Calculated properties

r²SCAN+rVV10 gives BaNiO2 (P3121) a formation energy of -1.99 eV/atom.
DFT (r2SCAN) gives V<sub>2</sub>AlFe<sub>5</sub> (C222) (remark: doubtful) a formation energy of -0.07 eV/atom.
DFT (PBEsol) predicts that SnGe<sub>7</sub>Si<sub>4</sub> (Pm) has a formation energy of 0.04 eV/atom.
DFT (PBEsol) gives Ge2Si (Cmc21) a formation energy of 0.03 eV/atom.
MACE-MPA-0 (machine-learned potential) gives BaSr<sub>2</sub>Pd (Cmcm) a formation energy of -0.35 eV/atom.
When Cu3SbS4 (I-42m) is measured, the formation enthalpy is -200 kJ/mol (298 K, EMF). DFT (r2SCAN) predicts that Cu3SbS4 (P-43m) has a formation energy of -0.32 eV/atom.
MACE-MPA-0+D3(BJ) (machine-learned potential) predicts that KSmPdO<sub>3</sub> (C2/m) has a formation energy of -2.15 eV/atom.
DFT (PBEsol) predicts that MgBeGe<sub>2</sub>P<sub>3</sub>Sb (P1) has a formation energy of -0.14 eV/atom.
DFT (r2SCAN) gives TiRh<sub>2</sub>Al<sub>3</sub> (P4/mmm) a formation energy of -0.91 eV/atom.
DFT (r2SCAN) gives Ni<sub>3</sub>Ge<sub>2</sub> (R-3m) a formation energy of -0.26 eV/atom.
PET-OMAD-S+D3(BJ) (machine-learned potential) gives InGa<sub>2</sub>Se<sub>3</sub> (C2/m) a formation energy of -0.46 eV/atom.
DFT (PBEsol) gives Ti<sub>8</sub>FeCoRh<sub>2</sub> (I4/mmm) a formation energy of -0.46 eV/atom.
SCAN+rVV10 gives CsTiTeSe (Cc) a formation energy of -1.23 eV/atom.
hybrid DFT (HSE06) predicts that LaTa<sub>2</sub>Ir<sub>2</sub> (I4/mmm) has a formation energy of -0.74 eV/atom.
PET-OMat-S (machine-learned potential) gives Y<sub>8</sub>Al (I4/mmm) a formation energy of -0.03 eV/atom.
hybrid DFT (HSE06) predicts that BeZnTe2 (Cm) has a formation energy of -0.54 eV/atom.
DFT (r2SCAN) predicts that CsRbBr<sub>2</sub>F<sub>2</sub> (Cmcm) has a formation energy of -2.02 eV/atom.
MACE-MPA-0 (machine-learned potential) gives InGa5TeSe2S3 (Cm) (remark: doubtful: it includes the strain energy of another functional's geometry) a formation energy of -0.54 eV/atom.
DFT (r2SCAN) predicts that Ti<sub>2</sub>W (P2<sub>1</sub>/m) has a formation energy of 0.03 eV/atom.
PBEsol+D3(BJ) gives CuHg<sub>2</sub>GaS<sub>4</sub> (I-42m) (remark: doubtful: it includes the strain energy of another functional's geometry) a formation energy of -0.44 eV/atom.
hybrid DFT (HSE06) gives Ca<sub>2</sub>SnTe<sub>3</sub> (Immm) a formation energy of -1.30 eV/atom.
hybrid DFT (HSE06) predicts that TiIrAu (C2/m) (remark: doubtful: it includes the strain energy of another functional's geometry) has a formation energy of -0.62 eV/atom.
PET-MAD-S 1.6 (machine-learned potential) predicts that Pb<sub>2</sub>CdS<sub>3</sub> (Immm) has a formation energy of -0.70 eV/atom.
DFT (r2SCAN) gives TiGaO<sub>3</sub> (R3c) a formation energy of -2.54 eV/atom.
DFT (r2SCAN) gives Cu8Sb (I4/mmm) a formation energy of 0.06 eV/atom.
DFT (PBEsol) gives Y<sub>3</sub>AgPd<sub>8</sub>Bi<sub>4</sub> (I4/mmm) a formation energy of -0.52 eV/atom.
DFT (PBEsol) gives PbGe<sub>3</sub>SSe<sub>3</sub> (Cm) a formation energy of -0.30 eV/atom.
r²SCAN+D3(BJ) predicts that Mg5TiIr6 (Immm) (remark: doubtful: it includes the strain energy of another functional's geometry) has a formation energy of -0.54 eV/atom.
optB88-vdW predicts that HfZr<sub>2</sub>S<sub>2</sub>TeSe<sub>3</sub> (Cm) (remark: doubtful: it includes the strain energy of another functional's geometry) has a formation energy of -1.49 eV/atom.
DFT (r2SCAN) gives Cd<sub>4</sub>MnS<sub>4</sub>Se (I-4) a formation energy of -0.87 eV/atom.
hybrid DFT (HSE06) gives MgCd<sub>3</sub>S<sub>3</sub>Se (Pmmm) a formation energy of -0.81 eV/atom.
rVV10 predicts that a sheet of Zr2Pt3Se10 (C2/m) (1 layer) has a formation energy of -0.60 eV/atom.